When Al₂GaSc₂Sb₅ (P1) (Cm ordering, 42% unlike pairs) is calculated with DFT-PBEsol, the atomic volume is 31.2 A^3/atom.